DFT results

vdW-DF-cx predicts that an Al-for-Zn substitution (12-fold site) in Zr$_{3}$Zn$_{3}$N (space group Fd$\bar{3}$m) (site fraction 1/12) (remark: doubtful: it includes the strain energy of another functional's geometry) has a substitutional energy of -0.33 eV.